First-principles data

Formula & Space group & Case & Method & Result \\
\hline
Ba₂ZrTiO₆ & Fm3̄m & biaxially strained by +1.5% in the (001) plane & rigid-ion Morse (force field) & elastic strain energy 4.944 meV per atom; mean in-plane stress (negative in compression) 3.738 GPa \\
Hf₄Sn₂SiGeO₁₆ & P4̄m2 & ε_[110] = +1.6%, uniaxial & r²SCAN & elastic strain energy 1.071 meV per atom; σ (uniaxial, tension positive) 1.913 GPa \\
InGaAlSb₃ & Imm2 & biaxially strained by +1% in the (100) plane & PET-OMat-S (machine-learned potential) & elastic strain energy 1.664 meV per atom; mean in-plane stress (negative in compression) 0.834 GPa \\
Mo2SSeTe2 & P3m1 & -2% biaxial strain in the (0001) plane & rev-vdW-DF2 & elastic strain energy 11.04 meV per atom; mean in-plane stress (negative in compression) -4.106 GPa \\
LiTi₂O₄ spinel & - & biaxially strained by +1.5% in the (001) plane & MACE-MPA-0 (machine-learned potential) & elastic strain energy 2.746 meV per atom; mean in-plane stress (negative in compression) 2.682 GPa \\
BaSrScNbO₆ & P4/nmm & ε_[110] = -3.6%, uniaxial & GGA-PBE & elastic strain energy 17.02 meV per atom; σ (uniaxial, tension positive) -11.14 GPa \\
cristobalite-type BPO₄ & I4̄ & ε_[100] = +1%, uniaxial & GGA-PBE & elastic strain energy 0.191 meV per atom; σ (uniaxial, tension positive) 1.174 GPa \\
cuprite (Cu₂O) & - & ε_[111] = +1%, uniaxial & rigid-ion Morse (force field) & elastic strain energy 0.219 meV per atom; σ (uniaxial, tension positive) 0.535 GPa \\